Relaxed structures from a DFT study of an O vacancy near the interface of amorphous HfO2 on amorphous In2O3

They can include metastable forms and reference structures, such as a clean host or a free molecule. Learned potentials proposed many of the starting structures, and made any amorphous part.

A periodic cell (Hf80In104O315), relaxed in HSE06:
499
Lattice="11 11 0 -11 11 0 0 0 26.2338" pbc="T T T"
O -0.125 9.493 0.032
O -0.13 20.495 0.022
Hf -3.286 8.115 0.245
Hf 7.716 8.121 0.247
O -1.485 7.165 0.3
O -5.219 9.456 0.297
O 5.792 9.467 0.29
Hf -5.462 16.523 0.342
O -1.481 18.166 0.3
O -0.01 4.536 0.404
Hf -5.435 5.511 0.357
O -0.005 15.542 0.401
O 3.843 6.471 0.539
O 3.867 17.457 0.528
In 1.775 5.681 0.606
In -1.166 11.232 0.642
In 9.83 11.231 0.64
O -9.959 11.852 0.573
O 1.046 11.852 0.577
In 1.79 16.678 0.576
O -3.263 11.838 0.746
O 7.736 11.847 0.742
O 2.711 3.672 0.996
O 2.712 14.673 0.996
O -8.266 9.711 1.099
O 2.746 9.708 1.11
In 0.758 2.895 1.42
In -6.781 8.311 1.38
In 4.245 8.317 1.397
In -5.273 11.348 1.404
In 5.729 11.353 1.401
In 0.76 13.902 1.426
O -4.491 7.123 1.63
O 6.479 7.151 1.631
O -7.218 12.287 1.611
O 3.784 12.29 1.612
O -2.362 9.323 1.704
O 8.642 9.325 1.703
O -1.102 1.959 1.922
In -0.288 8.326 1.917
O -1.1 12.962 1.919
In -0.275 19.317 1.907
In -3.056 13.861 2.04
In 7.943 13.86 2.042
O 1.484 7.231 2.086
O -5.431 15.626 2.113
O 5.576 15.615 2.13
O 1.503 18.222 2.067
In -8.896 11.163 2.454
In 2.106 11.164 2.456
O -4.883 13.032 2.627
O 6.121 13.025 2.634
In -6.796 14.084 2.699
In 4.202 14.081 2.705
O 1.006 4.746 2.897
O -2.701 15.738 2.948
O 1.004 15.744 2.902
O -2.697 4.731 2.96
O 0.212 10.162 3.076
O 0.221 21.149 3.066
O 1.351 1.956 3.295
O -5.357 10.232 3.263
O 5.638 10.224 3.254
O 1.353 12.957 3.297
In -4.407 5.909 3.438
O -6.813 7.606 3.363
O 4.185 7.602 3.377
In -3.53 9.226 3.37
In 7.468 9.226 3.366
In -4.415 16.911 3.428
In -0.837 5.327 3.621
In -0.841 16.323 3.62
In 2.352 6.469 3.795
O -0.939 7.432 3.76
In 2.352 17.461 3.787
O -0.923 18.429 3.755
In -0.721 12.465 3.947
In -0.719 1.474 3.952
O -2.754 13.05 4.117
O 8.249 13.052 4.123
O 3.492 4.525 4.166
O 3.489 15.526 4.17
O -3.8 7.572 4.465
O 7.212 7.567 4.456
O -8.34 10.584 4.518
O 2.66 10.587 4.519
In -4.66 11.987 4.575
In 6.34 11.985 4.577
In 1.588 3.616 4.654
O -6.637 13.034 4.654
O 4.362 13.035 4.656
In 1.581 14.616 4.659
O -0.551 3.439 4.802
O -0.559 14.432 4.794
In -6.797 9.079 4.859
In 4.201 9.082 4.864
In 0.782 9.599 5.04
O -3.11 10.474 4.957
O 7.888 10.473 4.953
In 0.782 20.591 5.03
O 2.223 8.061 5.3
O 2.226 19.053 5.29
O -4.577 5.017 5.412
O -4.577 16.015 5.404
In -2.697 3.58 5.576
O 1.292 5.593 5.567
In -2.03 7.51 5.642
In -2.693 14.575 5.576
O 1.286 16.591 5.571
In -2.024 18.508 5.636
O -0.301 0.47 5.693
O -1.773 5.483 5.667
O -0.304 11.473 5.698
O -1.771 16.48 5.668
In -6.204 14.747 5.811
In 4.795 14.748 5.814
In -7.798 11.894 6.136
In 3.203 11.896 6.136
O -5.931 10.708 6.175
O 5.072 10.709 6.168
O -4.313 13.394 6.243
O 6.685 13.397 6.242
O 1.819 2.544 6.419
O 1.819 13.545 6.423
O -0.649 8.902 6.459
O -0.645 19.901 6.454
O -6.374 7.943 6.63
O 4.63 7.943 6.631
In -2.013 10.546 6.675
In 8.99 10.545 6.67
In -0.228 4.942 6.994
In 2.619 6.742 6.99
In -0.23 15.943 7.004
In 2.615 17.74 6.987
In -4.985 6.36 7.145
In 6.021 6.358 7.139
O 4.18 5.234 7.213
O -3.405 7.857 7.172
O 7.599 7.859 7.165
O 4.179 16.233 7.216
O -1.358 14.119 7.445
In 0.335 1.583 7.533
O -1.356 3.123 7.451
In 0.334 12.582 7.535
O -6.794 13.374 7.461
O 4.207 13.372 7.463
O -9.113 10.92 7.628
O 1.886 10.915 7.62
In -5.297 9.355 7.882
In 5.714 9.353 7.877
In -5.011 12.38 7.889
In 5.992 12.381 7.888
O 1.564 5.016 8.137
O -3.606 10.768 8.071
O 7.398 10.77 8.065
O 1.567 16.02 8.14
O -0.931 6.426 8.299
O -0.928 17.432 8.303
O -0.878 11.105 8.394
O 10.123 11.106 8.392
O 1.664 7.692 8.55
In 2.967 3.623 8.555
O -3.725 5.148 8.608
In 0.389 9.298 8.588
In 2.967 14.622 8.555
O -3.723 16.148 8.599
O 1.666 18.694 8.551
In 0.394 20.3 8.589
O -6.299 10.972 9.015
O 4.707 10.966 9.005
In -2.725 7.17 9.07
O -5.054 7.674 9.099
O 5.957 7.673 9.096
In -2.724 18.174 9.068
O 1.508 2.177 9.367
In -2.288 3.508 9.362
O 1.515 13.169 9.367
In -2.29 14.502 9.357
In -8.332 11.367 9.615
In 2.673 11.356 9.603
O -4.388 13.376 9.614
O 6.615 13.375 9.615
In 0.682 6.071 9.695
O -1.422 8.86 9.681
In 0.684 17.071 9.701
O -1.419 19.863 9.682
O -0.551 4.373 10.024
In -2.382 10.795 9.997
In 8.626 10.796 9.996
O -0.544 15.361 9.999
O 4.054 4.222 10.165
O 4.053 15.214 10.17
In -4.957 15.475 10.172
In 6.041 15.472 10.179
O -9.609 9.973 10.432
O 1.392 9.969 10.428
O -1.678 1.807 10.628
O -1.68 12.801 10.622
O -4.318 10.004 10.821
O 6.693 10 10.813
In -5.408 11.805 10.875
In 5.604 11.795 10.866
In 0.366 2.894 11.102
In 0.37 13.895 11.096
O -3.062 7.301 11.16
In -5.316 8 11.156
In 5.69 8.001 11.153
O -3.058 18.3 11.159
O -3.174 4.248 11.315
O -7.418 7.433 11.27
O 3.587 7.434 11.261
O -7.377 12.148 11.338
O 3.633 12.122 11.327
O -3.17 15.247 11.305
O 0.474 7.156 11.43
O 0.47 18.157 11.436
O 1.683 4.736 11.548
O 1.675 15.743 11.542
O -5.258 5.898 11.715
O 5.748 5.901 11.708
In -1.297 8.264 11.796
In -1.3 19.266 11.801
In 2.009 8.595 11.858
In 2.002 19.597 11.861
In 3.669 5.424 11.953
In 3.661 16.419 11.954
O -1.955 10.271 12.058
O 9.047 10.277 12.058
In -2.711 13.574 12.427
In 8.284 13.576 12.437
O -4.242 12.164 12.495
O 6.755 12.161 12.497
O 0.976 1.602 12.732
In -3.324 5.873 12.717
O 0.988 12.602 12.733
In -3.323 16.867 12.713
O -0.757 3.684 12.88
In 0.234 5.511 12.935
O -0.754 14.675 12.86
In 0.232 16.509 12.948
In -7.942 13.237 13.042
In 3.075 13.2 13.025
O -6.552 14.714 13.115
O 4.428 14.706 13.115
O -5.173 8.688 13.171
O 5.829 8.689 13.167
In -3.793 10.244 13.224
In 7.211 10.243 13.229
O 0.208 9.05 13.281
In -0.507 10.986 13.331
In 10.499 11 13.323
O 0.201 20.057 13.282
O -1.49 6.789 13.377
O -1.494 17.784 13.383
O -7.893 9.105 13.541
O 3.114 9.093 13.543
O -1.714 12.559 14.004
O 9.283 12.567 14.012
O 1.609 3.94 14.239
O 3.989 6.099 14.159
O 7.19 14.448 14.17
O -3.799 14.457 14.155
O 1.579 14.971 14.245
O 3.986 17.097 14.161
Hf 0.134 2.667 14.602
O -4.249 5.988 14.561
O -7.341 12.031 14.609
O 3.656 12.011 14.606
Hf 0.14 13.656 14.587
O -4.256 16.99 14.554
O 0.788 6.444 14.723
Hf -6.493 8.112 14.705
Hf 4.521 8.107 14.709
O -2.253 9.291 14.677
O 8.74 9.293 14.673
O 0.786 17.464 14.728
In 2.252 10.431 14.833
In -8.742 10.452 14.835
Hf -5.583 15.319 14.799
Hf 5.406 15.322 14.796
O 0.517 0.562 15.123
Hf -0.553 8.03 15.116
O -4.09 11.354 15.147
O 0.522 11.551 15.122
Hf -0.55 19.048 15.116
O 6.903 11.35 15.153
Hf 2.441 5.518 15.513
Hf 2.431 16.519 15.516
Hf -3.05 13.218 15.609
Hf 7.945 13.201 15.617
O -1.325 14.627 15.612
O -1.315 3.627 15.66
O 1.197 8.84 15.723
O 1.196 19.866 15.721
O -4.84 8.401 15.818
O 6.175 8.407 15.818
O 3.621 3.887 15.935
O 3.599 14.877 15.933
O -7.128 9.775 16.069
O 3.865 9.762 16.076
Hf -6.057 11.637 16.197
Hf 4.932 11.627 16.2
O -1.763 6.53 16.261
O 3.337 7.205 16.318
O -5.074 13.614 16.253
O 5.904 13.603 16.265
O -1.753 17.544 16.29
O 3.324 18.214 16.314
Hf -3.845 6.835 16.427
Hf -3.825 17.821 16.42
Hf -2.904 10.079 16.482
Hf 8.081 10.063 16.485
O 0.912 2.46 16.602
O -1.851 11.839 16.59
O 9.149 11.818 16.59
O 0.889 13.458 16.599
O -5.286 5.357 16.686
O -5.246 16.371 16.709
O -0.953 9.367 16.903
O -0.972 20.331 16.898
Hf -1.555 15.736 17.241
Hf -1.607 4.74 17.287
Hf 0.103 0.788 17.397
O 1.755 5.071 17.366
Hf 2.27 8.533 17.387
Hf 0.097 11.775 17.399
O 1.731 16.067 17.363
Hf 2.26 19.539 17.386
O -2.965 3.237 17.47
O -4.74 10.716 17.472
O 6.25 10.707 17.474
O -2.937 14.276 17.477
Hf 2.595 3.145 17.645
O -7.32 12.185 17.632
O 3.664 12.176 17.627
Hf 2.573 14.138 17.642
O -3.174 8.375 17.744
O 7.809 8.354 17.768
O -9.477 10.434 17.875
O 1.525 10.424 17.878
Hf -4.716 15.016 18.008
Hf 6.239 14.992 17.993
O 0.663 7.495 18.138
O 0.661 18.495 18.136
O -3.355 5.619 18.238
O 4.4 14.45 18.559
O -6.58 14.476 18.56
O -0.384 4.45 18.779
Hf -1.086 8.615 18.814
O -2.513 10.368 18.823
O 8.479 10.361 18.818
O -0.396 15.453 18.798
Hf -1.108 19.589 18.807
O 1.512 1.688 18.946
O 1.505 12.684 18.945
O -0.902 1.541 19.044
O -0.904 12.54 19.047
Hf -4.424 9.669 19.116
Hf 6.569 9.668 19.123
O -7.821 9.059 19.187
O 3.178 9.055 19.197
Hf 1.208 5.829 19.364
O -5.161 7.84 19.381
O 5.831 7.843 19.413
Hf -8.071 11.163 19.371
Hf 2.926 11.16 19.375
Hf 1.197 16.826 19.364
O 2.142 3.901 19.633
O 3.133 6.301 19.576
O 2.134 14.901 19.631
O 3.126 17.301 19.566
O -1.961 7.197 19.911
O -6.024 10.717 19.915
O 4.972 10.724 19.916
O -1.978 18.13 19.862
Hf 0.249 2.925 20.13
Hf 0.242 13.927 20.129
O -4.829 15.481 20.07
O 6.139 15.456 20.081
Hf -3.859 6.392 20.222
Hf -3.885 17.387 20.24
O -0.516 20.868 20.246
O -0.498 9.884 20.255
Hf -2.043 11.574 20.436
Hf 8.956 11.573 20.432
Hf -6.981 7.684 20.506
Hf 4.015 7.685 20.524
Hf -6.898 14.654 20.522
Hf 4.098 14.654 20.528
O -3.778 12.781 20.613
O 7.222 12.781 20.618
O 0.465 18.407 20.644
O 0.49 7.41 20.651
O -7.327 12.692 20.788
O 3.669 12.692 20.794
O -3.803 10.222 21.06
O 7.195 10.225 21.061
O 0.288 4.895 21.175
O -9.076 10.739 21.21
O 1.932 10.735 21.218
O 0.285 15.893 21.186
O -1.39 2.447 21.344
O -2.57 5.119 21.293
O -1.396 13.45 21.349
O -2.577 16.121 21.309
O 5.463 6.644 21.527
O -5.53 6.654 21.5
Hf -5.356 11.757 21.539
Hf 5.64 11.76 21.542
Hf 0.844 9.08 21.744
Hf 0.833 20.083 21.73
Hf -1.097 6.516 21.847
Hf -3.545 14.473 21.848
Hf 7.441 14.481 21.842
Hf -1.104 17.511 21.843
O 1.108 2.458 21.989
O 3.21 4.701 21.977
O -3.201 7.562 22.024
O 1.103 13.454 21.993
O 3.202 15.699 21.979
O -3.197 18.57 22.015
O 2.762 19.062 22.035
O 2.774 8.064 22.06
O -5.611 13.843 22.13
O 5.38 13.837 22.145
O -1.664 11.09 22.383
O 9.339 11.09 22.379
O -0.991 8.495 22.653
O -6.733 10.927 22.739
O 4.269 10.926 22.743
O -0.996 19.495 22.65
Hf -8.509 12.062 22.81
Hf 2.492 12.061 22.814
Hf -2.955 9.534 22.896
Hf 8.044 9.539 22.895
Hf 1.331 4.434 23.005
Hf 1.324 15.429 23.009
O -4.554 4.782 23.192
O 0.678 6.444 23.18
O -4.543 15.774 23.202
O 0.664 17.444 23.184
Hf -0.756 1.759 23.282
Hf -0.754 12.754 23.286
Hf -4.556 6.805 23.381
Hf 6.469 6.798 23.395
O -4.212 11.301 23.523
O 6.791 11.299 23.528
O -2.776 13.743 23.516
O 8.22 13.752 23.512
O -4.854 8.834 23.637
O 6.148 8.827 23.638
Hf -6.563 15.393 23.627
Hf 4.429 15.394 23.63
O 1.135 9.011 23.845
O -10.161 11.579 23.824
O 0.84 11.574 23.825
O -7.979 13.806 23.816
O 3.01 13.811 23.822
O 1.131 20.016 23.83
O -1.733 6.237 23.928
O -1.75 17.239 23.926
O -0.225 3.622 23.993
O 4.556 6.429 23.996
Hf 2.603 7.294 24.026
O -0.23 14.62 23.998
O 4.531 17.438 23.956
Hf 2.594 18.302 24.006
O 2.508 5.208 24.487
Hf -5.981 10.296 24.55
O 2.498 16.213 24.493
Hf 5.023 10.293 24.553
Hf -0.538 7.849 24.706
Hf -0.54 18.849 24.7
O -2.434 8.976 24.809
O 8.563 8.975 24.808
O -7.51 8.923 24.914
O 3.495 8.922 24.924
O -7.847 11.444 24.877
O 3.155 11.444 24.879
O -1.62 12.085 25.022
O 9.378 12.094 25.021
Hf -3.544 12.732 25.11
Hf 7.453 12.739 25.106
In -1.573 4.68 25.309
In -1.575 15.683 25.312
O -4.131 6.558 25.409
O -4.118 17.551 25.424
Hf -9.245 10.129 25.531
Hf 1.763 10.127 25.542
O -6.015 14.893 25.525
O 4.986 14.898 25.524
O 1.248 7.304 25.608
O -5.499 12.114 25.598
O 5.5 12.12 25.596
O 1.251 18.319 25.601
In -7.433 13.249 25.886
In 3.568 13.249 25.888
O -3.119 3.55 26.183
O -3.109 14.537 26.18
